Simulation summary

According to PBEsol, a (100)-oriented surface of Cu2GeSTe2 (Imm2) (8.3 Å film) has an electronic density of states near the Fermi level (within about 0.2 eV) of 0.586 states/eV per atom. At the r2SCAN+SOC level, a Na dopant on a W site in β-WP2 (1 in 12) shows an electronic density of states near the Fermi level (within about 0.4 eV) of 0.218 states/eV per atom. At the r2SCAN level, Ru3Co6Cu5 (P3m1) (remark: doubtful) shows an isotropic shear modulus μ (Hill approximation) of 80.51 GPa, a Hill-averaged Young's modulus of 213.6 GPa, a C11 of 340.9 GPa, a C12 of 175.1 GPa, a C13 of 123.8 GPa and a C33 of 328.7 GPa. According to r2SCAN+D3(BJ), a Cl dopant on a S site (site 1 of 4) in Hf4S4Se3Te (P3m1) (1 in 12) has an electronic density of states near the Fermi level (within about 0.4 eV) of 0.256 states/eV per atom.